Li2SrGeTe4 in I-42m, No. 121, (100)-oriented surface by band alignment (HSE06, as a correction to r2SCAN+rVV10) (remark: about 0.5 eV more on a face of like energy) -> lower of the HER and OER driving forces at pH 7 for the most stable facet (HSE06) -1.12 eV
Cs2NaRhF6 in Fm-3m, (111) surface by band alignment (HSE06, as a correction to r2SCAN+rVV10) (remark: about 1.0 eV more on a face of like energy) -> lower of the HER and OER driving forces at pH 7 for the most stable facet (HSE06) 0.25 eV
orthorhombic neodymium(III) sulfide, (013)-oriented surface by band alignment (HSE06, as a correction to r2SCAN+rVV10) (remark: about 1.6 eV less on a face of like energy) -> lower of the HER and OER driving forces at pH 7 for the most stable facet (HSE06) -0.09 eV
Zn2SnGeP4 in I-4, (110) surface by band alignment (HSE06, as a correction to r2SCAN+rVV10) -> lower of the HER and OER driving forces at pH 7 for the most stable facet (HSE06) 0.28 eV